Computed values

Calculations on Bi incorporated on the Ta sublattice (Bi<sub>Ta</sub>) in hexagonal ditantalum nitride (P-31m) (1 in 18) with r2SCAN meta-GGA yield a lattice constant a of 5.343 Å, a lattice constant c of 4.950 Å, a mean distance from the doped site to its 3 nearest neighbours of 2.459 Å and a change in volume per atom of 2.522 %. Calculations on CdZn<sub>3</sub>S<sub>2</sub>Se<sub>2</sub> (R3m) with r2SCAN meta-GGA yield a lattice constant a of 3.987 Å and a lattice constant c of 39.29 Å. Calculations on Si incorporated on the P sublattice (Si<sub>P</sub>) (site 6 of 6) in InGa<sub>2</sub>AlP<sub>4</sub> (Amm2) (1 in 16) with r2SCAN meta-GGA yield a lattice constant a of 3.922 Å, a lattice constant b of 7.865 Å, a lattice constant c of 22.53 Å, a mean distance from the doped site to its 4 nearest neighbours of 2.428 Å and a change in volume per atom of 0.719 %. With HSE06 hybrid DFT, we obtain for TiMnCoGe (F-43m) a lattice constant a of 5.748 Å, a density of 8.197 g/cm³, a mean distance to the nearest neighbour of 2.489 Å and a mean distance from Ge to its 8 nearest neighbours of 2.489 Å. With r2SCAN meta-GGA, we obtain for La incorporated on the Y sublattice (La<sub>Y</sub>) in beta-yttrium pyrosilicate (C2/m) (1 in 6) a lattice constant a of 6.949 Å, a lattice constant b of 9.039 Å, a lattice constant c of 4.726 Å, a mean distance from the doped site to its 6 nearest neighbours of 2.451 Å and a change in volume per atom of 1.492 %. Calculations on Ag<sub>2</sub>CuSiS<sub>4</sub> (I-4) with DFT (PBEsol) yield a lattice constant a of 5.496 Å and a lattice constant c of 10.32 Å. With r2SCAN meta-GGA, we obtain for RuAl<sub>2</sub> (I4/mmm) a lattice constant a of 3.121 Å and a lattice constant c of 8.447 Å. Calculations on Sb incorporated on the Te sublattice (Sb<sub>Te</sub>) (5-fold site) in CsRbTe<sub>3</sub> (Cc) (1 in 18) with DFT (PBEsol) yield a lattice constant a of 8.428 Å, a lattice constant b of 11.74 Å, a lattice constant c of 8.294 Å, a mean distance from the doped site to its 2 nearest neighbours of 2.802 Å and a change in volume per atom of 0.551 %. Measurements on BeTe (F-43m) find a = 5.626 Å (sphalerite, 298 K). With r2SCAN meta-GGA, we obtain for BeTe (F-43m) a lattice constant a of 5.658 Å. With r2SCAN meta-GGA, we obtain for Ir<sub>5</sub>CuAl<sub>4</sub> (P4/mmm) a lattice constant a of 2.985 Å, a lattice constant c of 14.92 Å, a density of 14.15 g/cm³, a mean distance to the nearest neighbour of 2.555 Å and a shortest distance between two atoms of 2.524 Å. Calculations on Fe incorporated on the Ni sublattice (Fe<sub>Ni</sub>) (site 2 of 2) in Sc<sub>4</sub>CoNi<sub>3</sub> (P4/mmm) (1 in 12) with DFT (PBEsol) yield a lattice constant a of 3.093 Å, a lattice constant c of 12.54 Å, a mean distance from the doped site to its 8 nearest neighbours of 2.678 Å and a change in volume per atom of -0.363 %. With r2SCAN meta-GGA, we obtain for BaMgAu<sub>2</sub> (R-3m) a lattice constant a of 4.716 Å, a lattice constant c of 16.80 Å, a density of 8.554 g/cm³, a mean distance to the nearest neighbour of 2.941 Å and a shortest distance between two atoms of 2.788 Å. Calculations on a film, in (001) orientation, of MoCoNi<sub>2</sub> (about 8 Å thick ({0001} on the underlying hexagonal axes)) with DFT (PBEsol) yield a lattice constant a of 4.949 Å, a lattice constant b of 8.820 Å, a mean distance to the nearest neighbour of 2.428 Å and a height between the outermost atoms of 6.137 Å. With r2SCAN meta-GGA, we obtain for InAu<sub>2</sub>Sb (Cm) a lattice constant a of 7.199 Å, a lattice constant b of 4.142 Å, a lattice constant c of 6.680 Å, a density of 11.26 g/cm³, a mean distance to the nearest neighbour of 2.828 Å and a mean distance from Sb to its 7 nearest neighbours of 2.934 Å. With DFT (PBEsol), we obtain for Fe substituting for V in VP2O7 (C2/c) (1 in 4) a lattice constant a of 15.24 Å, a lattice constant b of 4.205 Å, a lattice constant c of 9.650 Å, a mean distance from the doped site to its nearest neighbour of 1.757 Å and a change in volume per atom of 0.763 %. With r2SCAN meta-GGA, we obtain for Zr incorporated on the W sublattice (Zr<sub>W</sub>) in TiWP<sub>2</sub> (P-3m1) (1 in 9) a lattice constant a of 3.277 Å, a lattice constant c of 6.463 Å, a mean distance from the doped site to its 6 nearest neighbours of 2.555 Å and a change in volume per atom of 2.051 %.